Compound, Symmetry, Method, E_form [eV per atom]
tetragonal Cr1 O6 Os1, #127, PBEsol, -1.2
HfGeO4, P-4m2, PBEsol, -2.4
TaNbO5, Pm, PBEsol, -2.8
IrCu2NiAl4, Pmm2, PBEsol, -0.5